compound, system, theory, largest Br-Al-C2H4 angle [degrees]
gaseous AlBr3(C2H4)⁻, "doublet, anion of: tribromo(ethylene)aluminium", ωB97X-D3(BJ), 127